Calculated properties

wet-chemical oxidation by aqueous HO$_2$⁻ of the Si-H bond in SiH(OH)$_2$-H (stepwise oxidation mechanism, 3 additional explicit waters, etchant concentration 1 mol/L) was studied in ωB97M-V/SMD//B3LYP-D4 (remark: this method missed its lab check; probably too high, as this functional overestimates saddles with a long O-O bond), where its ΔE‡_elec(gas) contribution to ΔG‡ (25 °C) equals 65.7 kJ/mol, its continuum solvation term of the activation Gibbs energy ΔG‡ at 25 °C equals -3.2 kJ/mol, its zero-point component ΔE$_{ZPE}$ of the Gibbs activation energy at 25 °C equals -3.2 kJ/mol, its ΔH$_{therm}$ contribution to ΔG‡(25 °C) equals -2.7 kJ/mol and its entropic component of the activation free energy (−TΔS, 25 °C) equals 8.5 kJ/mol.

An O atom (bonded to 2 In and 1 Ga; 3.17 Å from the defect) at an O vacancy holding one H (charge -1; as H on metal; the missing O was bonded to 2 In and 2 Ga; nearest metals Ga at 2.3 Å, In at 2.3 Å, Ga at 2.5 Å, In at 2.7 Å and Ga at 2.8 Å) in non-crystalline In-Ga oxide of metal composition In:Ga = 1:1 was studied in r²SCAN (remark: such values missed their lab check; a learned potential made the glass; it may ionize in a larger cell; metals trap two of the electrons, and in HSE06 such forms are almost never as stable as charge +1), where its ¹⁷O quadrupole coupling constant (C_Q) equals 4.82 MHz and its quadrupolar asymmetry parameter η$_Q$ equals 0.56.

Within DD-r2SCAN, the vacancy–silicon complex (Vac$_{Ga}$–Si$_{Ga}$) in hexagonal gallium(III) nitride (total magnetic moment 2 μB for q = 0 and 1 μB for q = -1) (remark: the spin is unsure; such values missed their lab check) is found to have a vertical luminescence energy for conduction-band electron capture, initial defect charge 0 of 1.27 eV, an E$_{abs}$ for electron photoemission to the conduction band from q = -1 (vertical) of 2.50 eV, a vertical luminescence energy for valence-band hole capture, initial defect charge -1 of 1.19 eV and a Franck-Condon photoionization energy for hole release from charge 0 of 2.42 eV.

Within HSE06, a Ga dangling bond with three As back-bonds plus an added Cl atom near the interface between Al$_2$O$_3$ and In$_{0.5}$Ga$_{0.5}$As(110) (1.1 Å inside In$_{0.5}$Ga$_{0.5}$As from interface 1, the top In$_{0.5}$Ga$_{0.5}$As (110) surface capped by Al$_2$O$_3$) (remark: one site in one model; the site was built around H, so may be tight; a lower structure may be missing; the passivant also bonds to other atoms; not checked against measurements) is found to have an E$_{pass}$ (vs. Cl$_2$ molecules, E$_F$ at In$_{0.5}$Ga$_{0.5}$As midgap, exothermic if negative) of -1.59 eV and a passivation energy E$_{pass}$ (HCl in, 1/2 H$_2$ out, negative = exothermic) at midgap Fermi level of In$_{0.5}$Ga$_{0.5}$As of -0.61 eV.

Within r2SCAN on HSE06 geometries, Au on Si's site next to interstitial Fe in diamond cubic Si (space group Fd-3m) (charge -1, spin 2, about Cs symmetry, nucleus: Si with 4 Si at 2.34 to 2.41 Å and 1 Fe at 2.57 Å, 2.57 Å from the atom with the most spin) (remark: the ground state is unsure) is found to have a net unpaired spin inside the atomic Voronoi polyhedron of 0.038 electrons.

An ordered monolayer of the thiol C10H5F17S (R-SH → RS* + ½ H2, R = 1H,1H,2H,2H-perfluorodecyl) on clean ZrN(100) (surface density 3.18 molecules per nm², 2 in each cell) was studied in rev-vdW-DF2 (remark: this kind of calculation missed its lab check), where its monolayer thickness d between the uppermost atoms of the uncoated substrate and of the molecules, neglecting H equals 13.4 Å.

Within ωB97X-D3(BJ), gaseous Ru(acac)2(cod) (name: bis(acetylacetonato)(1,5-cyclooctadiene)ruthenium) is found to have a distance from the Ru centre to the nearest ligand O atom of 2.063 Å, a longest center-to-ligand Ru–O distance of 2.077 Å, a ruthenium–carbon distance (centre to ligand) of 2.167 Å, a minimum bond angle θ(O–Ru–O) of 79 °, a maximum bond angle θ(O-Ru-O) of 165 ° and a smallest O-Ru-cod angle of 98 degrees.

Within r²SCAN, the copper–carbon complex (Cu$_{i}$–C$_{O}$) in m-hafnium dioxide (net charge -1, at the O lattice position having 4 Hf atoms 2.14 to 2.25 Å away) is found to have a Q_O (Bader, single atom at r = 5.0 Å from the defect centre) of -1.30 e.

The etch step (*O)2Si(OH)2 + H2O(g) + H2O(g) → (*O)Si(OH)3 + *OH + H2O(g) (H2O breaking the Si-O back bond, with a second H2O as the proton's relay; once the site has reacted with 1 H2O) on α-quartz SiO2(10-10) with 7.6 vicinal silanols per nm² (1.31 nm² cell) was studied in transition-state theory on rev-vdW-DF2//r2SCAN+rVV10 (remark: r2SCAN+rVV10 missed its lab check on barriers; a higher saddle may lie on the way), where its base-10 logarithm of the first-order rate constant in s⁻¹ for reaction of the adsorbed reactant at 25 °C equals -14.5, its base-10 logarithm of the first-order rate constant in s⁻¹ for reaction of the adsorbed reactant at 250 °C equals -3.6 and its base-10 logarithm of the first-order rate constant in s⁻¹ for reaction of the adsorbed reactant at 600 °C equals 2.1.

Within r²SCAN, manganese on the silicon site (Mn$_{Si}$) in zircon-type ZrSiO$_4$ is found to have a Mn–O nearest-neighbour bond length for charge +2 of 1.64 Å, a Δr(Mn) from the lattice site, q = +2 of 0.00 Å, a Mn–O nearest-neighbour bond length for charge +1 of 1.68 Å, a Δr(Mn) from the lattice site, q = +1 of 0.00 Å, a Mn–O nearest-neighbour bond length for charge 0 of 1.75 Å and a Δr(Mn) from the lattice site, q = 0 of 0.00 Å.

Within r²SCAN, one impact of a neutral 50 eV Ar atom on bare TiN(100) surface (incident at 75° from the normal, on a line that passes 1.63 Å from N at the top and 1.45 Å from Ti 0.2 Å below the top, slab at 0 K, at the moment of the greatest force on the projectile) (remark: not checked against measurements; one trajectory, not a mean) is found to have a potential energy referenced to the undisturbed surface and a distant projectile of 3.57 eV.

Within RPBE//rev-vdW-DF2, the dissociation step H$_2$(a) → 2 H(a) over Ir(111) with a Cp ligand density of 1.2 nm⁻² (slab cell with a surface area of 1.61 nm²) (remark: the saddle is mainly another motion than the bond's breaking; the clean surface's cell may differ in width; the clean surface's value is doubtful) is found to have a transition-state energy relative to that on the clean surface, both referenced to the gas phase of 0.05 eV.

A Zn atom (bonded to 4 O; 2.58 Å from the defect) at interstitial H (charge -1; as a hydroxyl; nearest metals Ga at 2.5 Å, Zn at 2.6 Å, Ga at 2.7 Å, Zn at 2.7 Å and Zn at 2.9 Å) in non-crystalline Ga-Zn oxide of metal composition Ga:Zn = 2:1 was studied in r²SCAN (remark: not checked against measurements; a learned potential made the glass; metals trap two of the electrons; includes a lasting rearrangement of the glass; without the cell's charged background, about 0.2 eV higher per unit of positive charge; with the core hole its sign may differ), where its ΔE$_B$(Zn 1s, initial state) with respect to the pristine-film Zn average equals -0.49 eV and its ΔE$_B$(Zn 1s, initial state) with respect to the same site in the defect-free cell equals -0.07 eV.

Within r2SCAN+rVV10, monolayer-H-terminated 4H-SiC(000-1), one H per surface C atom, after adsorbing 3.1 HCl per nm² (0.98 nm² slab cell) (remark: a rebuilt layer, which a real surface needn't reach; from a provisional projection; on the hexagonally stacked one of this polytype's two terraces) is found to have an avg. ICOHP (C–Si back bonds, intact), before modification, surface C binding 1 added H of -7.24 eV and a mean ICOHP of the intact C–Si back bonds after modification, for surface C bonded to 1 added H of -7.39 eV.

Within r2SCAN+rVV10, a single Ni atom adsorbed at an A-type, square-microfaceted step of Mg(0001) (remark: this method missed its lab check on metal adatoms; one such structure, met by chance) is found to have an adsorption energy vs. the gas-phase atom in the incorporated or restructured geometry of -4.443 eV.

Within LAK on r2SCAN geometries, an O atom (bonded to 4 In; 2.53 Å from the defect) at interstitial H (charge -1; as H on metal; nearest metals In at 1.9 Å, In at 2.0 Å, In at 2.6 Å, In at 3.2 Å and In at 3.5 Å) in non-crystalline In-Zn oxide of metal composition In:Zn = 1:1 (remark: such values missed their lab check; a learned potential made the glass; usually not the lowest form at this charge; the sign means little, as η is near 1) is found to have a ¹⁷O quadrupole coupling constant (C_Q) of -2.05 MHz.

Within LAK ΔSCF on r2SCAN geometries, an O atom (neighbours Ga at 1.84 Å (which has 4 O), Zn at 1.93 Å (4 O), Zn at 1.96 Å (4 O); 3.05 Å from the defect) at an O vacancy holding one H (charge +1; as H on metal; the missing O was bonded to 4 Zn; nearest metals Zn at 1.9 Å, Zn at 2.0 Å, Zn at 2.0 Å, Zn at 2.4 Å and Zn at 3.1 Å) in non-crystalline Ga-Zn oxide of metal composition Ga:Zn = 1:5 (remark: not checked against measurements; a learned potential made the glass; without the cell's charged background, about 0.2 eV higher per unit of positive charge) is found to have an O 1s core-level binding energy shift relative to the O average in the defect-free film of -0.01 eV.

Within B3LYP-D4/C-PCM, the intermediate in the aqueous cleavage of the Si-O bond of Si(CF3)(OH)2-OSiH3 (a cluster model of a low-k film or a silane's monolayer) by OH⁻ (3 further explicit waters, etchant at 1 mol/L, associative path; at this point: adduct) is found to have a Si-O bond distance (bond to the leaving group) of 1.758 Å.

a ferroelectric Pca2_1 Hf$_{0.5}$Zr$_{0.5}$O$_2$(111) film sandwiched between Ru(0001) electrodes under short-circuit conditions (6 cation planes thick, ordered alloy, hcp Ru strained to fit the film, abrupt single-domain model, polarization counted from cubic fluorite, with Zn in place of all the outermost cations and 1 O removed for each outermost cation at its top interface, polarized away from the top interface) was studied in r2SCAN+rVV10 (remark: not checked against measurements), where its zero-field surface-normal polarization of the local structure at mid-thickness (cubic fluorite taken as P = 0) equals 21.8 μC/cm2, its electric displacement field (D) at the film midplane equals 18.6 μC/cm2, its out-of-plane lattice strain in the center of the film relative to bulk under the same in-plane strain equals 0.2 % and its average out-of-plane polar cation–anion displacement in the bulk equals 0.17 Å.

Within DD-r2SCAN, Ca on Ga's site next to a vacancy of Ga in beta-Ga2O3 (space group C2/m) (on the Ga site with 4 O neighbours at a mean 1.84 Å and the Ga site with 6 O neighbours at a mean 2.00 Å, net spin 0 μB at charge -2 and 1 μB at charge -3, in a metastable form at charge -2) (remark: one charge is never the lowest (negative U); may be a broken-symmetry spin state; the pair isn't bound at some charges; an unsure charge correction; such values missed their lab check) is found to have a reorganisation energy λ for q = -2, starting at the q = -3 equilibrium geometry of 1.34 eV, a HR factor, q = -2, starting at the q = -3 geometry of 32, a ħω_eff, charge state q = -2, along the -2/-3 configuration coordinate of 37 meV, a reorganisation energy λ for q = -3, starting at the q = -2 equilibrium geometry of 1.47 eV, a HR factor, q = -3, starting at the q = -2 geometry of 32 and a ħω_eff, charge state q = -3, along the -2/-3 configuration coordinate of 41 meV.

Within r²SCAN, scandium trialuminide (space group Pm-3m, no. 221) (L12, [110] uniaxial compression, all other stresses zero) (remark: past the first instability in r2SCAN) is found to have a minimum phonon frequency over q-points commensurate with a small supercell at a compressive strain of 18% (excluding acoustic modes at Γ, imaginary given as negative) of -1.73 THz, a minimum phonon frequency over q-points commensurate with a small supercell at a compressive strain of 20% (excluding acoustic modes at Γ, imaginary given as negative) of -3.53 THz and a minimum phonon frequency over q-points commensurate with a small supercell at a compressive strain of 30% (excluding acoustic modes at Γ, imaginary given as negative) of -10.51 THz.

a bilayer of SnSSe (S-Sn-Se from the bottom) on GaSe sliding from AbbA BcA to AbbA CaB stacking (sites lettered from the bottom, anions in capitals, strained to a common lattice) was studied in optB86b-vdW (remark: not checked against measurements; sensitive to the choice of valence shells), where its interlayer binding energy (in AbbA BcA stacking) equals 19.66 meV/Å², its sliding energy barrier out of the AbbA BcA stacking equals 21.95 meV per unit cell, its sliding barrier per area (out of AbbA BcA stacking) equals 1.791 meV/Å², its sliding barrier starting from the AbbA CaB stacking configuration equals 12.79 meV per unit cell and its peak interlayer shear stress (out of AbbA BcA stacking) equals 376 MPa.

Within HISS, a Si dangling bond (backed by three O) with added NH2 near the interface of nitrided SiO2 on Si(001) (at a depth of 5.9 Å in amorphous SiO$_2$ from interface 1) (remark: one site in one model; shallow levels aren't counted; a lower structure may be missing) is found to have a thermodynamically stable charge state across the entire band gap of Si of 0.00 e.

gaseous MoCl2(OEt) (name: dichloro(ethoxo)molybdenum) was studied in G0W0@ωB97X-D3(BJ)//ωB97X-D3(BJ) (remark: not checked against measurements), where its binding energy of occupied level 1 counted down from the HOMO, degenerate levels counted once equals 8.7 eV, its binding energy of occupied level 2 counted down from the HOMO, degenerate levels counted once equals 8.7 eV, its binding energy of occupied level 3 counted down from the HOMO, degenerate levels counted once equals 9.2 eV, its binding energy of occupied level 4 counted down from the HOMO, degenerate levels counted once equals 11.3 eV, its binding energy of occupied level 5 counted down from the HOMO, degenerate levels counted once equals 11.7 eV and its binding energy of occupied level 6 counted down from the HOMO, degenerate levels counted once equals 11.8 eV.